Compound & System & Method & Remark & A_iso(²⁹Si) [MHz] & ²⁹Si anisotropic hyperfine parameter b (with A∥ = a + 2b) [MHz] \\
\hline
4H-silicon carbide & Be atom occupying a C lattice site (BeC), 4H polytype, charge +3, spin 1/2, on the quasi-cubic site of C, about C1 symmetry, nucleus: Si with 4 C at 1.87 to 1.89 Å, 3.07 Å from the atom with the most spin & HSE06 & the isotropic part lacks core polarization & -34.1 & -0.89 \\
Si (silicon) & Ge–Te complex (GeSi–TeSi), charge +1, spin 1/2, about C3v symmetry, nucleus: Si with 4 Si at 2.36 Å, 4.47 Å from the atom with the most spin, mean of 3 alike & PBEsol on HSE06 geometries & probably depends on the cell's size; sensitive to the k-mesh; the isotropic part lacks core polarization & -17.6 & 0.07 \\